BLYP predicts that VCu2NaSe4 (P-42m) (remark: doubtful) has a hole effective mass mh* harmonically averaged over directions of 0.798 m₀.
HSE06 predicts that wurtzite MgTe (-3% [11-20] uniaxial strain, lateral dimensions fixed) has a min. optical phonon freq. at Γ (imag. as negative) of 37.68 cm-1.